First-principles data

crystal; system; method; H-Ge distance at the transition state (a bond that the reaction forms) [Å]; C-H distance at the transition state (a bond that the reaction breaks) [Å]; Ge-C distance at the transition state (a bond that the reaction breaks, shorter of two) [Å]; Ge-C distance at the transition state (a bond that the reaction breaks, longer of two) [Å]; lower bound on the transition state's imaginary frequency [cm-1]
otherwise H-covered Si(001)-2×1, with its top layer of Ge; "reaction GeH2C4H9* → GeH3* + CH2C(CH3)2(g) (β-hydride elimination; the group's β H atom goes to the Ge atom that bore the alkyl) at the two atoms of one dimer (Ge-GeH2C4H9 and Ge-H), 2.36 nm² cell"; r2SCAN+rVV10; 1.65; 1.50; 2.18; 2.37; 856